Computed values

Formula & Symmetry & System & Functional & Result \\
\hline
TaNbTi$_{2}$Si$_{4}$ & Pmmm, orthorhombic & neutral missing tantalum atom (v$_\text{Ta}$), 32-atom supercell, elemental reference states & PET-OMat-S (machine-learned potential) & ΔE$_{f}$ 1.5 eV \\
CdZn$_{3}$Au$_{4}$ & R$\bar{3}$m, rhombohedral & - & AM05 & enthalpy of formation -0.1 eV per atom \\
α-NaH$_{2}$N & Fddd, orthorhombic & neutral nitrogen self-interstitial (N$_\text{i}$), 32-atom simulation cell & r²SCAN & total spin moment m$_{s}$ of the cell 1 μ_B; largest atomic spin magnetic moment 0.350 μ_B \\
SiGe7 & R3 & - & GFN1-xTB (tight binding) & density of states within about 0.4 eV of the Fermi energy 0.195 states/eV per atom; mixing enthalpy (reference states: Si and Ge, both in space group Ia$\bar{3}$) -23.03 meV per atom \\
(11$\bar{2}$0)-oriented Zn$_{2}$MgS$_{2}$Se surface & P3m1, trigonal & 3.9 Å thin film & PET-OMAD-S+D3(BJ) (machine-learned potential) & surface energy σ 0.6 J m-2 \\
(001)-oriented zirconium oxide sulfide surface & P2$_{1}$3, cubic & 5.7 Å thin film & LDA & CBM depth below vacuum 3.5 eV \\
In$_{6}$ZnGeN$_{8}$ & P3m1, trigonal & neutral missing nitrogen atom (v$_\text{N}$) (site 4 of 4), 32-atom simulation cell & GGA-PBE & displacement d$_{max}$ of the most displaced host atom 0.080 Å \\
SnHfS$_{4}$ & P$\bar{3}$m1, trigonal & neutral antisite sulfur on the tin sublattice (S$_\text{Sn}$), 24-atom supercell, elemental reference states & r2SCAN+D3(BJ) & ΔE$_{f}$ 3.4 eV \\